First-principles data

wurtzite-phase Al₀.₆₇Sc₀.₃₃N (0001) layer between two grounded Ru-terminated RuAl (001) contacts, 8 cation planes thick, ordered alloy with zigzag chains of the rarer cation, CsCl-type RuAl strained to fit the film, abrupt single-domain model, at the interface that the polarization points toward | r2SCAN+rVV10 (remark: not checked against measurements; the electrode is strained by up to 5.5%) | areal density of contacts from the film's Sc to the electrode's Ru 14.5 per nm² | shortest length of contacts from the film's Sc to the electrode's Ru 2.52 Å | mean length of contacts from the film's Sc to the electrode's Ru 2.96 Å